Eu3As2S8(10-11) [R-3c, #167], S termination above As, from the bulk band edges
functional: HSE06
CBM depth below vacuum: 4.0 eV

Cu2GaBS4 [I-4, #82], boron vacancy (V_B)
functional: r2SCAN with HSE06 band edges
remark: further charges may be stable
no. of unpaired e⁻ (charge 0): 1
no. of unpaired e⁻ (charge -1): 2
no. of unpaired e⁻ (charge -2): 1
no. of unpaired e⁻ (charge -3): 0.00

CaTi0.25V0.75O3 [Pnma, #62], random solid solution
functional: r2SCAN+U
V/N: 11 Å³/atom

Ti0.75Hf0.25O2 [Pbca], random alloy
functional: HSE06
computed Eg^SOC: 4.13 eV
computed bowing parameter b of the energy gap: 1.51 eV

Zr3GaC(010) [Cmcm, #63], 2 Ga termination above 2 Zr
functional: r²SCAN
E_vac − EF: 4.4 eV

Tl2AgBr2Cl [Cmc21]
functional: r2SCAN+rVV10
IE (monolayer): 5.16 eV
electron affinity of an isolated layer: 2.03 eV
layer thickness between outermost atomic planes: 5.85 Å
centre-to-centre layer separation in the crystal: 8.98 Å
shortest interlayer contact distance d_min: 3.53 Å

C [Fd-3m, #227], sulfur–vacancy pair (S_C–V_C)
functional: HSE06
trap level Et − Ev (−1/0): 3.63 eV
trap depth Ec − Et (−1/0): 1.67 eV
trap level Et − Ev (−2/−1): 4.60 eV
trap depth Ec − Et (−2/−1): 0.71 eV

ordered Cd0.5Zn0.5Te [Cm, #8], tellurium antisite on the zinc site (Te_Zn), Wyckoff site 2a, x = 0.49, y = 0, z = 0.49
functional: HSE06
trap level Et − Ev (+1/+2): 0.15 eV
trap depth Ec − Et (+1/+2): 1.68 eV
trap level Et − Ev (0/+1): 0.44 eV
trap depth Ec − Et (0/+1): 1.40 eV
trap level Et − Ev (−1/0): 1.29 eV
trap depth Ec − Et (−1/0): 0.54 eV

MgHg3S4 [P-43m], Mn on Mg's site
functional: r2SCAN+rVV10 with HSE06 band edges
remark: Its formation energy is below zero at every Fermi level, so either the crystal takes up this defect in bulk, or a competing phase that would limit it isn't listed
no. of unpaired e⁻ (charge +2): 3
no. of unpaired e⁻ (charge +1): 4
no. of unpaired e⁻ (charge 0): 5

K4Er3ScO8 [R-3m, #166], chromium-for-scandium substitution (Cr_Sc)
functional: DD-RSH-CAM
remark: 4f levels left out
trap level Et − Ev (−2/−1): 7.15 eV
trap depth Ec − Et (−2/−1): 0.16 eV

Rb3BiSe3 [P213], (210) surface, ending in Bi over Rb
functional: r2SCAN+rVV10
γ_surf: 0.4 J/m2

bixbyite In2O3 [Ia-3, #206], nitrogen-for-oxygen substitution (N_O)
functional: r2SCAN with HSE06 band edges
no. of unpaired e⁻ (charge +3): 2
no. of unpaired e⁻ (charge +2): 1
no. of unpaired e⁻ (charge +1): 0.00
no. of unpaired e⁻ (charge 0): 1
no. of unpaired e⁻ (charge -1): 0.00

Mg2CoIr5B2 [P4/mbm, #127], isolated Mo solute atom
functional: r²SCAN
remark: it replaces Co; with a chemical potential of -0.34 eV for the replaced atom
solution energy relative to the elemental solute: -0.62 eV

LiBS2O8(001) [Pc, #7], a half-occupied layer of O termination above O, a half-occupied layer of O and S, from the bulk band edges
functional: HSE06
CBM depth below vacuum: 2.4 eV

orthorhombic YF3 [Pnma], interstitial Y
functional: r2SCAN with HSE06 band edges
no. of unpaired e⁻ (charge -3): 0.00

Mg5(BO3)3F [Pnma, #62], aluminum-for-magnesium substitution (Al_Mg), 4c position, (x, y, z) = (0.08, 0.25, 0.0), growth chemical potentials minimizing the defect's E_form
functional: r2SCAN with HSE06 band edges
formation energy for EF in the middle of the band gap: 0.23 eV